We ran r2SCAN on Na4InIr3S8 (space group R-3m) and found that its Bader partial charge averaged over Na sites is 0.86 e, its Bader partial charge averaged over In sites is 1.36 e, its Bader partial charge averaged over Ir sites is 0.60 e and its Bader partial charge averaged over S sites is -0.83 e.

We ran r2SCAN on Y6CO2N2 (space group C2/m) and found that its C46 is 0.0 GPa.

We ran r2SCAN+rVV10 on K2CoS2 (space group Ibam) and found that its VB1–VB2 splitting in the spin channel of the VBM is 0.05 eV.

When HfAs2 (hafnium diarsenide) (space group P4/nmm) is calculated with r2SCAN, the plasma energy is 5.37 eV, the rms band velocity at the Fermi level is 8.07 ×10⁵ m/s, the product of resistivity and mean free path is 15.2 ×10⁻¹⁶ Ω m², the minimum plasma energy ħω_p is 2.66 eV, the ħω_p (max) is 6.30 eV and the ρλ along the most favorable axis is 11.6 ×10⁻¹⁶ Ω m².

When Hf6MnBi2 (space group P-62m) is calculated with r2SCAN, the d_NN(Hf–Mn) is 2.63 Å and the d_NN(Hf–Bi) is 3.04 Å.

When Sr2Ti6O11N2 (space group Cm) is calculated with r2SCAN shifted to the HSE06 gap, the long-wavelength refractive index is 2.28, the optical permittivity ε_opt is 5.18, the n(589 nm) is 2.38, the long-wavelength birefringence is 0.123, the birefringence at 589 nm is 0.150 and the V-number is 16.

We ran r2SCAN on Ba2Ag2Zn (space group C2/m) and found that its absorption cross section per unit volume of a small sphere in water from 400 to 700 nm is 40 μm²/μm³ and its absorption cross section per unit volume of a small sphere in water from 700 to 1350 nm is 6.1 μm²/μm³.

We ran r2SCAN on Sc2Ni2Ga (space group C2/c) and found that its hyperbolic bandwidth is 0.00 eV and its average imaginary part of the interband relative permittivity (800–2500 nm) is 40.